compound	case	theory	remark	result
the gas-phase ligand exchange Sc(CH3)2Br + Al(CH3)3 → Sc(CH3)3 + Al(CH3)2Br	-	r2SCAN-D4//ωB97X-D3(BJ)	not checked against measurements	H(products) − H(reactants) at 298 K 71.6 kJ/mol
a-InGaZnO (In:Ga:Zn = 4:1:1)	O atom (neighbours Zn at 1.96 Å (which has 5 O), In at 2.04 Å (5 O), In at 2.06 Å (6 O); 3.15 Å from the defect) at an O vacancy holding one H (charge -1; as H on metal; the missing O was bonded to 3 In; nearest metals In at 1.4 Å, In at 2.2 Å, In at 2.6 Å, In at 3.6 Å and Ga at 3.8 Å)	LAK ΔSCF on r2SCAN geometries	not checked against measurements; a learned potential made the glass; metals trap two of the electrons, and in HSE06 such forms are almost never as stable as charge +1; includes a lasting rearrangement of the glass; without the cell's charged background, about 0.2 eV higher per unit of positive charge	O 1s core-level binding energy shift relative to the O average in the defect-free film -0.80 eV
interstitial H in amorphous In-Si oxide (In:Si = 5:1)	charge -1, as a hydroxyl whose O is bonded to In at 2.10 Å, In at 2.12 Å, with the next O 2.47 Å from H	r2SCAN	a learned potential made the glass; this method's wavenumbers just missed their lab check	harmonic ν(O-H) 3713 1/cm; oxygen–hydrogen bond length 0.968 Å; Bader charge on H 0.61 e
SiO2 (amorphous, OH coverage 4.1 nm⁻²)	reaction O-H* + O-SnMe3* → (O)2SnMe2* + CH4 (later ligand exchange; following O-H* + SnMe4 → O-SnMe3* + CH4; the grafted Sn is bonded to one O of the surface), simulation cell of area 1.45 nm²	transition-state theory on rev-vdW-DF2//r2SCAN+rVV10	r2SCAN+rVV10 missed its lab check on barriers; may be largely strain; one patch of a glass that a learned potential made	decimal log of the per-second rate constant for surmounting the reaction barrier at 100 °C -6.0; decimal log of the per-second rate constant for surmounting the reaction barrier at 200 °C -2.4; decimal log of the per-second rate constant for surmounting the reaction barrier at 300 °C 0.0; decimal log of the per-second rate constant for surmounting the reaction barrier at 400 °C 1.6
dissociation of adsorbed SiI3N(CH3)2 into adsorbed N(CH3)2 and SiI3 on Si-terminated hexagonal MoSi2(10-11)	-	harmonic transition-state theory on optB88-vdW//rev-vdW-DF2	the same calculation in rev-vdW-DF2 missed its lab check on barriers; the surface itself rearranges; an adsorbate has partly split	log10(k_rev/s⁻¹) at 300 °C, per site at unit coverages -6.7
NbOI2-type TaOClBr monolayer with Cl-bridged metal dimers (Cl and Br alternating on the bridges)	structural relaxation initialized in a polar state	r2SCAN+rVV10	not checked against measurements; it has no polar well; another form is lower than the polar one	calculated band-gap energy 1.2 eV
amorphous In-Zn-O with In:Zn = 1:3	O atom (neighbours Zn at 1.92 Å (which has 4 O), Zn at 1.95 Å (3 O), Zn at 1.98 Å (4 O), Zn at 2.05 Å (4 O); 2.71 Å from the defect) at an O vacancy (charge 0; the missing O was bonded to 1 In and 3 Zn; nearest metals Zn at 1.5 Å, Zn at 1.5 Å, In at 2.1 Å, Zn at 2.5 Å and Zn at 3.0 Å)	r2SCAN ΔSCF	not checked against measurements; a learned potential made the glass; it may ionize in a larger cell	O 1s core-level binding energy shift relative to the O average in the defect-free film -0.15 eV
corundum (Al2O3)	Mg-Si pair (Mg_Al–Si_Al), charge +1, spin 1/2, about C1 symmetry, nucleus: Al with 6 O at 1.83 to 1.98 Å, 1.87 Å from the atom with the most spin	r2SCAN on HSE06 geometries	the isotropic part lacks core polarization	²⁷Al Fermi contact coupling A_iso -20.4 MHz; ²⁷Al anisotropic hyperfine constant b (A∥ = a + 2b) 0.59 MHz